1. a-InGaZnO4 cooled at a rate of 270 × 10¹² K/s, O atom (bonded to 1 In and 3 Ga at 1.88 to 2.46 Å), defect-free, melt-quenched sample 4: r²SCAN (remark: such values missed their lab check; a learned potential made the glass) nuclear quadrupole coupling constant C_Q of ¹⁷O 3.66 MHz, η_Q 0.13
2. amorphous In-Ga-Zn oxide (In:Ga:Zn = 4:1:1), O atom (bonded to 3 In and 1 Zn; to 2 In and 1 Zn without the defect; 3.82 Å from the defect) at an O vacancy holding one H (charge -1; as H on metal; the missing O was bonded to 3 In and 1 Zn; nearest metals Zn at 1.6 Å, In at 2.1 Å, In at 2.2 Å, In at 3.6 Å and In at 3.7 Å): HSE06 on r2SCAN geometries (remark: such values missed their lab check; a learned potential made the glass; it may ionize in a larger cell; metals trap two of the electrons, and in HSE06 such forms are almost never as stable as charge +1; includes a lasting rearrangement of the glass) nuclear quadrupole coupling constant C_Q of ¹⁷O -2.17 MHz
3. amorphous 1:1:2 indium-gallium-zinc oxide, O atom (of a hydroxyl; neighbours Ga at 1.87 Å (which has 4 O), Zn at 1.93 Å (4 O); H at 1.012 Å; 1.01 Å from the defect) at interstitial H (charge +1; as a hydroxyl; nearest metals Zn at 2.3 Å, Ga at 2.4 Å, Ga at 2.7 Å, Zn at 2.9 Å and Zn at 3.1 Å): HSE06 on r2SCAN geometries (remark: such values missed their lab check; a learned potential made the glass; includes a lasting rearrangement of the glass; the sign means little, as η is near 1) nuclear quadrupole coupling constant C_Q of ¹⁷O 4.91 MHz, η_Q 0.81
4. amorphous 3:1:1 indium-gallium-zinc oxide, O atom (bonded to 1 In and 2 Ga at 1.83 to 2.07 Å), defect-free, melt-quenched sample 3: r²SCAN (remark: such values missed their lab check; a learned potential made the glass) nuclear quadrupole coupling constant C_Q of ¹⁷O 4.72 MHz, η_Q 0.33